First-principles data

Within DFT-LDA, a Zn dopant on an Al site (Zn(Al)) (site 2 of 3) in InAl5N4As2 in R3 (substitution level 1/10) (remark: doubtful: it includes the strain energy of another functional's geometry) is found to have a substitution energy of 2.4 eV.
Within SOGGA, a Li dopant on a Mg site (Li(Mg)) (12-fold site) in Mg2ScCu in C2/m (substitution level 1/16) (remark: doubtful: it includes the strain energy of another functional's geometry) is found to have a substitution energy of 0.3 eV.
A Te dopant on a Sb site (Te(Sb)) (next to 3 Al and 1 Ga) in GaAl3Sb4 in Pmm2 (substitution level 1/16) was studied in r²SCAN+D3(BJ)-ATM, where its substitution energy equals 0.7 eV.
Within r²SCAN+D3(BJ)-ATM, a Sc dopant on a Zr site (Sc(Zr)) in Hf2ZrS4Se2 in P1 (substitution level 1/4) is found to have a substitution energy of 0.4 eV.